We ran DFT-r2SCAN on Ca1 Cd1 O2 (#115) (remark: doubtful: it includes the strain energy of another functional's geometry) and found that its formation energy from the elements is -2.10 eV atom⁻¹.